Simulation summary

- Np3LiRb2O12 (space group R-3m): r²SCAN electron mass (in the ab plane) 27 m_e
- WSr3N4 (space group Pmn21): r²SCAN electron mass (along c) 0.73 m_e, electron mass (along a) 1.1 m_e, electron mass (along b) 2.2 m_e